DFT results

amorphous Si3N4 with 4.3×10¹⁴ cm⁻² NH2 and 4.3×10¹⁴ cm⁻² NH, reaction [C2H3O2]* + Mo(cht)(CO)3 → [C2H3O2]Mo(cht)(CO)2* + CO (Mo(cht)(CO)3 = tricarbonyl(cycloheptatriene)molybdenum) at a full inhibitor layer of acetic acid (bound by AcOH + NH2* → C2H3O2* + NH3; 4.3 per nm²), less one molecule per cell,, supercell area of 1.16 nm² by r²SCAN+rVV10 (remark: not checked against measurements; its edge-sharing tetrahedra may be unusually reactive; one patch of a glass that a learned potential made; the slab has a lower form) → ΔEr for forming the adsorbed products from the non-interacting reactants 0.18 eV